diamond-cubic germanium [Fd$\bar{3}$m], Mo$_{Ge}$, defect conc. 1E20/cm³, zero charge, 2 unpaired e⁻ by PBEsol (partly with r2SCAN force constants) + T-matrix and Boltzmann transport (remark: the same calculation in r2SCAN missed its lab check; leaves out scattering by the defect's spin or reorientation; from a small supercell, whose images affect the defect strongly; the host's gap nearly or wholly closes in this functional) → κ$_L$ (300 K, boundary MFP 20 nm) 5.64 W m-1 K-1, κ$_L$ (300 K, boundary MFP 100 nm) 10.3 W m-1 K-1, κ$_L$ (300 K, boundary MFP 1000 nm) 17.3 W m-1 K-1
MgO [Fm-3m], Zr on Mg's site, charge +2, no free-carrier scattering, 1e20 defects/cm³ by r2SCAN + T-matrix and Boltzmann transport (remark: this method missed its lab check on dopants that give free carriers; the defect's scattering is probably a little low) → lattice thermal conductivity κ$_L$ at 300 K including only the force-constant perturbation of the defect 45.6 W m-1 K-1
3C-silicon carbide [F$\bar{4}$3m], N$_{C}$, 1E20 defects/cc, defect charge +1, free-carrier scattering off by r2SCAN + T-matrix and Boltzmann transport (remark: this method missed its lab check on dopants that give free carriers; the defect's scattering is probably a little low; the change in the bonds probably reaches beyond the atoms calculated) → κ$_L$ (300 K, boundary MFP 20 nm) 37.1 W m-1 K-1, κ$_L$ (300 K, boundary MFP 100 nm) 110 W m-1 K-1, κ$_L$ (300 K, boundary MFP 1000 nm) 266 W m-1 K-1
cassiterite (tin dioxide), Sc$_{Sn}$, 1E20 defects/cc, defect charge -1, free-carrier scattering off by HSE06 (partly with r2SCAN force constants) + T-matrix and Boltzmann transport (remark: the same calculation in r2SCAN missed its lab check on dopants that give free carriers; the defect's scattering is probably a little low) → lattice thermal conductivity perpendicular to the c axis at 300 K 37.2 W m-1 K-1, κ$_{ph}$(300 K) along c 53.3 W m-1 K-1
ZnInGaO4 [R3m], Cr on Ga's site, ordered model, charge +1, 2 unpaired electrons, no free-carrier scattering, averaged over directions by r2SCAN + T-matrix and Boltzmann transport (remark: this method missed its lab check on dopants that give free carriers; the defect's scattering is probably a little low; leaves out scattering by the defect's spin or reorientation; the real, disordered material conducts heat much less well) → κ$_L$ at 300 K with 1 × 10¹⁷ defects/cm³ 24.8 W m-1 K-1, lattice thermal conductivity κ$_L$ (300 K, 1e18 defects/cm³) 24.8 W m-1 K-1, lattice thermal conductivity (LTC) with 1 × 10^19 defects/cm^3 at T = 300 K 24.7 W m-1 K-1, κ$_{ph}$ (T = 300 K, N$_{def}$ = 1 × 10²⁰ cm⁻³) 23.9 W m-1 K-1, κ$_L$ at 300 K with 1 × 10²¹ defects/cm³ 19.5 W m-1 K-1
zinc-blende indium phosphide [F$\bar{4}$3m], Cl$_{P}$, 1E20 defects/cc, defect charge +2, free-carrier scattering off by PBEsol (partly with r2SCAN force constants) + T-matrix and Boltzmann transport (remark: the same calculation in r2SCAN missed its lab check on dopants that give free carriers; the defect's scattering is probably a little low) → lattice thermal conductivity κ$_L$ at 300 K including only the force-constant perturbation of the defect 18.6 W m-1 K-1
sapphire (aluminum oxide), Be$_{Al}$, charge state +3, off-center Be, free-carrier scattering neglected, defect concentration 1×10²⁰ cm⁻³, directionally averaged by HSE06 (partly with r2SCAN force constants) + T-matrix and Boltzmann transport (remark: the same calculation in r2SCAN missed its lab check on dopants that give free carriers; the defect's scattering is probably a little low) → κ$_L$ (300 K, boundary MFP 20 nm) 10.1 W m-1 K-1, κ$_L$ (300 K, boundary MFP 100 nm) 15.7 W m-1 K-1, κ$_L$ (300 K, boundary MFP 1000 nm) 23.0 W m-1 K-1
zinc-blende InAs [F-43m], Cl on As's site, charge +2, no free-carrier scattering, 1e20 defects/cm³ by r2SCAN + T-matrix and Boltzmann transport (remark: this method missed its lab check on dopants that give free carriers; the defect's scattering is probably a little low; the host's gap nearly or wholly closes in this functional) → κ$_L$ (300 K, boundary MFP 20 nm) 2.47 W m-1 K-1, κ$_L$ (300 K, boundary MFP 100 nm) 4.30 W m-1 K-1, κ$_L$ (300 K, boundary MFP 1000 nm) 7.08 W m-1 K-1
bixbyite In2O3 [Ia-3], Al on In's site, S6-symmetric In site, charge +2, no free-carrier scattering, 1e20 defects/cm³ by PBEsol (partly with r2SCAN force constants) + T-matrix and Boltzmann transport (remark: the same calculation in r2SCAN missed its lab check on dopants that give free carriers; rough, as an atom is too loosely held to be harmonic) → κ$_L$ (300 K, defect mass perturbation only) 12.3 W m-1 K-1
cubic diamond (carbon), Ru$_{C}$, electrically neutral by r2SCAN + T-matrix and Boltzmann transport (remark: this method missed its lab check; rough, as it's largely extrapolated to long waves) → κ$_L$ at 300 K with 1 × 10²¹ defects/cm³ 132 W m-1 K-1
wurtzite GaN [P63mc], Ti on Ga's site, charge +1, no free-carrier scattering, 1e20 defects/cm³, averaged over directions by r2SCAN + T-matrix and Boltzmann transport (remark: this method missed its lab check on dopants that give free carriers) → κ$_L$ (300 K, defect mass perturbation only) 204 W m-1 K-1
zinc-blende AlAs [F-43m], Mg on Al's site, charge -1, no free-carrier scattering, 1e20 defects/cm³ by PBEsol (partly with r2SCAN force constants) + T-matrix and Boltzmann transport (remark: the same calculation in r2SCAN missed its lab check on dopants that give free carriers; the defect's scattering is probably a little low) → κ$_L$ (300 K, boundary MFP 20 nm) 6.61 W m-1 K-1, κ$_L$ (300 K, boundary MFP 100 nm) 14.5 W m-1 K-1, κ$_L$ (300 K, boundary MFP 1000 nm) 28.8 W m-1 K-1
zinc-blende GaAs [F-43m], Sb on Ga's site, neutral, 1e20 defects/cm³ by HSE06 (partly with r2SCAN force constants) + T-matrix and Boltzmann transport (remark: the same calculation in r2SCAN missed its lab check; rough, as its electronic state depends on the k-points; the force constants are rough) → κ$_L$ (300 K, defect mass perturbation only) 37.7 W m-1 K-1, lattice thermal conductivity κ$_L$ at 300 K including only the force-constant perturbation of the defect 17.1 W m-1 K-1
zinc-blende boron nitride, Ni$_{i}$, q = +2, S = 2/2, without phonon–carrier scattering, n$_{def}$ = 1×10²⁰ cm⁻³ by PBEsol (partly with r2SCAN force constants) + T-matrix and Boltzmann transport (remark: the same calculation in r2SCAN missed its lab check on dopants that give free carriers; the defect's scattering is probably a little low; leaves out scattering by the defect's spin or reorientation; rough, as a distortion around the defect is nearly unstable) → LTC at 300 K with the defect modelled as massless and altering only the interatomic force constants 297 W m-1 K-1
β-Ga2O3 [C2/m], B on Ga's site, tetrahedral Ga site, neutral, B relaxed off the site, 1e20 defects/cm³, averaged over directions by r2SCAN + T-matrix and Boltzmann transport (remark: this method missed its lab check) → κ$_L$ (300 K, boundary MFP 20 nm) 5.44 W m-1 K-1, κ$_L$ (300 K, boundary MFP 100 nm) 8.72 W m-1 K-1, κ$_L$ (300 K, boundary MFP 1000 nm) 13.2 W m-1 K-1
monoclinic hafnia, W$_{Hf}$, defect charge +2, conc. 1E20 cm-3, w/o free-carrier scattering, directional avg. by HSE06 (partly with r2SCAN force constants) + T-matrix and Boltzmann transport (remark: the same calculation in r2SCAN missed its lab check on dopants that give free carriers; the change in the bonds probably reaches beyond the atoms calculated; the host's anharmonic force constants fit less well than usual) → κ$_L$ (300 K, defect mass perturbation only) 13.1 W m-1 K-1
beta-silicon nitride, P$_{N}$, 6h N site, charge +1, 1 unpaired electron, no free-carrier scattering, averaged over directions by PBEsol (partly with r2SCAN force constants) + T-matrix and Boltzmann transport (remark: the same calculation in r2SCAN missed its lab check on dopants that give free carriers; the defect's scattering is probably a little low; leaves out scattering by the defect's spin or reorientation; rough, as it's largely extrapolated to long waves; this method makes the pure crystal's conductivity far too high; rough, as an atom is too loosely held to be harmonic) → κ$_L$ at 300 K with 1 × 10²¹ defects/cm³ 20.8 W m-1 K-1
zincite (zinc oxide), Al$_{Zn}$, defect charge +1, conc. 1E20 cm-3, w/o free-carrier scattering, directional avg. by HSE06 (partly with r2SCAN force constants) + T-matrix and Boltzmann transport (remark: the same calculation in r2SCAN missed its lab check on dopants that give free carriers; the defect's scattering is probably a little low) → lattice thermal conductivity κ$_L$ at 300 K including only the force-constant perturbation of the defect 48.0 W m-1 K-1
rutile germania, Hf$_{Ge}$, isotropic average, with 1e20 neutral defects per cm³ by HSE06 (partly with r2SCAN force constants) + T-matrix and Boltzmann transport (remark: the same calculation in r2SCAN missed its lab check) → κ$_L$ (300 K, defect mass perturbation only) 41.3 W m-1 K-1, lattice thermal conductivity κ$_L$ at 300 K including only the force-constant perturbation of the defect 45.1 W m-1 K-1
wurtzite indium nitride, vacant N lattice site, defect charge +3, conc. 1E20 cm-3, w/o free-carrier scattering, directional avg. by PBEsol (partly with r2SCAN force constants) + T-matrix and Boltzmann transport (remark: the same calculation in r2SCAN missed its lab check on dopants that give free carriers; the defect's scattering is probably a little low; the host's gap nearly or wholly closes in this functional; a lower structure may have been missed; this charge state may not be the stable one) → κ$_L$ (300 K, boundary MFP 20 nm) 8.08 W m-1 K-1, κ$_L$ (300 K, boundary MFP 100 nm) 15.5 W m-1 K-1, κ$_L$ (300 K, boundary MFP 1000 nm) 25.0 W m-1 K-1
wurtzite aluminum nitride [P6$_3$mc], Mo$_{Al}$, isotropic average, defect density 1e20 cm-3, +1 charge state, 2 unpaired spins, electron-phonon scattering not included by HSE06 (partly with r2SCAN force constants) + T-matrix and Boltzmann transport (remark: the same calculation in r2SCAN missed its lab check on dopants that give free carriers; the defect's scattering is probably a little low; leaves out scattering by the defect's spin or reorientation) → κ$_L$ (300 K, boundary MFP 20 nm) 28.9 W m-1 K-1, κ$_L$ (300 K, boundary MFP 100 nm) 58.3 W m-1 K-1, κ$_L$ (300 K, boundary MFP 1000 nm) 88.2 W m-1 K-1
zinc-blende AlP [F-43m], Be on Al's site, charge -1, no free-carrier scattering, 1e20 defects/cm³ by PBEsol (partly with r2SCAN force constants) + T-matrix and Boltzmann transport (remark: the same calculation in r2SCAN missed its lab check on dopants that give free carriers; the defect's scattering is probably a little low) → κ$_L$ (300 K, boundary MFP 20 nm) 10.6 W m-1 K-1, κ$_L$ (300 K, boundary MFP 100 nm) 23.4 W m-1 K-1, κ$_L$ (300 K, boundary MFP 1000 nm) 45.7 W m-1 K-1
zinc-blende gallium phosphide, As$_{Ga}$, 1E20 defects/cc, defect charge +2, free-carrier scattering off by PBEsol (partly with r2SCAN force constants) + T-matrix and Boltzmann transport (remark: the same calculation in r2SCAN missed its lab check on dopants that give free carriers) → κ$_L$ (300 K, defect mass perturbation only) 95.8 W m-1 K-1